crystal; system; functional; remark; result
bilayer of H-WSTe (S-W-Te from the bottom) on MoSe2 in AbA BcB stacking; site order bottom to top, uppercase = anion, coherently strained layers; DFT (LDA); not checked against measurements; "energy of the valence band top measured from the vacuum level above -3.818 eV; CB edge position vs. top vacuum level -3.317 eV"
substitutional Al at the Nb site 0.7 Å below the Si-terminated NbSi2(10-12) surface; -; rev-vdW-DF2; this method missed its lab check on pure metals; "substitutional energy of Al at the Nb site (μ_Al and μ_Nb from the pure solids) 1.40 eV; segregation energy relative to the equivalent site 4.1 Å below the surface (negative if this site is favored) -1.64 eV"
the gas-phase protolysis TaBr5 + HCOOH → Ta(HCOO)Br4 + HBr; -; transition-state theory with Eckart tunneling on PW6B95-D3(BJ)//ωB97X-D3(BJ); "the same calculation in ωB97M-V missed its lab check on rates; overstated, as the saddle lies below the reactants; another path may be far faster"; "log10 of the bimolecular rate constant in cm³/(molecule·s) at 100 °C (high-pressure limit) -14.2; log10 of the bimolecular rate constant in cm³/(molecule·s) at 200 °C (high-pressure limit) -14.1; log10 of the bimolecular rate constant in cm³/(molecule·s) at 300 °C (high-pressure limit) -14.1; log10 of the bimolecular rate constant in cm³/(molecule·s) at 400 °C (high-pressure limit) -14.0"
monolayer HfS2 on a polar monolayer of CuInP2S6; √3×√3 on 1×1 cells, rotated by 30°, the polar layer strained to fit, the polar layer's dipole towards HfS2, which lies on its side with the Cu; r2SCAN+rVV10; not checked against measurements; "conduction band discontinuity, Ec(HfS2) − Ec(polar layer) -0.784 eV; conduction-band minimum (CBM) energy of HfS2, with the vacuum level below the polar layer set to zero -5.681 eV"
single gas-phase pair of neutral Sr and Tc atoms; pair energy minus the sum of the isolated-atom energies, lowest state found; scalar-relativistic PBE0; not checked against measurements; "interaction energy at a separation of 2.2 Å -0.285 eV; interaction energy at a separation of 2.4 Å -0.715 eV"
In-Ga-Zn oxide (amorphous, 5:1:6 metal atomic ratio); Zn atom (bonded to 5 O at 1.96 to 2.27 Å), melt-quench model no. 1, without defects; DFT (r2SCAN); "such values missed their lab check; a learned potential made the glass; the sign means little, as η is near 1"; "electric quadrupole interaction constant C_Q(⁶⁷Zn) -23.8 MHz; electric field gradient asymmetry parameter 0.97"
gas-phase reaction AuMe(vtms) → AuMe + SiMe3(vinyl); vtms: vinyltrimethylsilane; PBE0-D3(BJ); this method missed its lab check; "bond strength as the dissociation enthalpy at T = 298 K 130.2 kJ/mol; ΔrS(298 K, 1 bar) 152 J/(mol K)"
a-SiO2 surface with OH coverage of 4.1 nm⁻²; etch step (*O)3SiF + SF4(g) → (*O)2SiF2 + *OSF3 (SF4 breaking the Si-O back bond), attack on the 1.60 Å bond of the Si with pre-reaction bonds to F (1.58 Å) and O (1.60, 1.61, 1.63 Å), in a cell of 1.45 nm²; transition-state theory on HSE06-D3(BJ)//r2SCAN+rVV10 with a CCSD(T) cluster correction; "r2SCAN+rVV10 missed its lab check on barriers; one patch of a glass that a learned potential made; one site of one small amorphous model; the reference surface relaxed to a lower form; the surface is metastable, as it has a lower form"; "log₁₀ of the barrier-crossing rate (s⁻¹ per free site) from the gas phase at 25 °C and 1 Torr -9.4; log₁₀ of the barrier-crossing rate (s⁻¹ per free site) from the gas phase at 250 °C and 1 Torr -5.1; log₁₀ of the barrier-crossing rate (s⁻¹ per free site) from the gas phase at 600 °C and 1 Torr -2.7; log base 10 of the per-second reaction rate constant of the adsorbed species at 25 °C -6.0; log base 10 of the per-second reaction rate constant of the adsorbed species at 250 °C 1.5; log base 10 of the per-second reaction rate constant of the adsorbed species at 600 °C 5.5"